Calculated properties

arsenic vacancy near the interface between HfO2 and In-terminated InAs(001), InAs side of interface 1 (upper cation-terminated (001) face, against HfO2), 5.0 Å deep, coordinated by 4 In by TASK (remark: one site in one model; one charge is only metastable; the defect moves or rebonds away from this site; not converged with the cell's size; the same calculation in HSE06 missed its lab check) → transition level above valence band of InAs (-1/-3) 1.11 eV, transition level above valence band of InAs (-2/-3) 1.01 eV
arsenic vacancy near the interface between Al2O3 and In-terminated InAs(001), 8.2 Å into the InAs from interface 2, the lower cation-terminated (001) face of InAs against Al2O3, at a site bonded to 4 In by HISS (remark: one site in one model; a metastable level in HSE06; the same calculation in HSE06 missed its lab check) → transition level above valence band of InAs (+3/+2) 0.42 eV